| compound | system | method | remark | 0 K bond dissociation energy [eV] |
|---|---|---|---|---|
| gas-phase dissociation BCl2(dmp) → BCl2 + dmp | dmp: 3-dimethylaminopropyl | B2GP-PLYP-D3(BJ)//ωB97X-D3(BJ) | not checked against measurements | 5.35 |
| gas-phase dissociation MoCl(NCMe) → MoCl + MeCN | NCMe: acetonitrile | CCSD(T)//ωB97X-D3(BJ) | not checked against measurements; a ground state's spin is unsure | 1.42 |
| dissociation of gaseous Cu(CO)₃ into Cu(CO)₂ and CO | - | PBE0-D3(BJ)//ωB97X-D3(BJ) | not checked against measurements | 0.98 |
| the gas-phase dissociation CoCl2 → CoCl + Cl | - | B2GP-PLYP-D3(BJ)//ωB97X-D3(BJ) | not checked against measurements; spin-contaminated; an electronic state is unsure | 4.59 |
| gas-phase dissociation InMe3(NHMe2) → InMe2(NHMe2) + CH3 | - | r²SCAN-D4//ωB97X-D3(BJ) | not checked against measurements | 2.55 |
| dissociation of RuBr(CO)₂ into Ru(CO)₂ and Br in the gas phase | - | ωB97M-V//ωB97X-D3(BJ) | not checked against measurements | 3.42 |
| gas-phase dissociation FeCpCl(CO) → FeCpCl + CO | - | ωB97M-V//ωB97X-D3(BJ) | not checked against measurements; a ground state's spin is unsure | 0.22 |
| dissociation of TaHF₂ into TaHF and F in the gas phase | - | r²SCAN-D4//ωB97X-D3(BJ) | not checked against measurements; a ground state's spin is unsure | 6.99 |